Simulation summary

At the GGA-PBE level, HLi (space group R3m) shows an E_f of -0.4 eV atom⁻¹. As measured, HLi (rock-salt, Fm-3m) has a formation enthalpy of -21.61 kcal/mol (298 K).